Q: What does HSE06 hybrid DFT give for N at an interstitial site paired with N at an interstitial site (N_i–N_i) in monoclinic HfO2 [No. 14] (charge -1, spin 1/2, about Ci symmetry, nucleus: Hf with 7 O at 2.04 to 2.28 Å and 1 N at 2.43 Å, 2.43 Å from the atom with the most spin, mean of 2 alike) (remark: hardly checked against measurements for such a metal; the orbital term is left out, and may be large; the isotropic part lacks core polarization)?
A: The A_iso(¹⁷⁷Hf) is 23.3 MHz and the axial hyperfine constant b of hafnium-177 with A∥ = a + 2b is 2.82 MHz.